| formula | space group | system | theory | remark | result |
|---|---|---|---|---|---|
| amorphous InGaZnO4 of low density (5.53 g/cm³) | - | O atom (neighbours Ga at 1.85 Å (which has 3 O), Ga at 1.86 Å (5 O), Zn at 2.00 Å (4 O); 2.99 Å from the defect) at an O vacancy (charge +1; the missing O was bonded to 1 In and 2 Ga; nearest metals Ga at 1.7 Å, In at 2.2 Å, Ga at 2.5 Å, Zn at 3.0 Å and Ga at 3.5 Å) | HSE06 on r2SCAN geometries | a learned potential made the glass; it may ionize in a larger cell; this form is never the stable one in HSE06 | s-orbital spin population in the atom's PAW sphere 0.006 electrons; atomic p spin population (PAW sphere) 0.051 electrons |
| alpha-quartz silica | P3_221, #154 | H_i-F_i complex, spin-polarized, total moment 1 μB at charge state -1 and 0 μB at charge state -2 | DD-r2SCAN | one charge is never the lowest (negative U); the pair isn't bound at some charges; such barriers missed their lab check, and real ones can be far lower | Eb,n (classical, CC diagram, q = -1 before capture) 0.10 eV; Marcus barrier for electron capture in charge state -1 0.08 eV; Marcus hole-capture barrier, q = -2 2.23 eV |